{"formula": "monoclinic hafnium oxide", "case": "Rhᵢ defect, charge +2, spin 1/2, about Ci symmetry, nucleus: Hf with 7 O at 2.04 to 2.24 Å, 7.03 Å from the atom with the most spin, mean of 2 alike", "xc": "HSE06", "remark": "hardly checked against measurements for such a metal; the isotropic part lacks core polarization", "¹⁷⁷Hf HFC principal value Aii (lowest in magnitude) [MHz]": 1.48, "hafnium-177 hyperfine interaction tensor eigenvalue with the middle absolute value [MHz]": 1.53, "principal component of A(¹⁷⁷Hf) with the largest absolute value [MHz]": 1.80}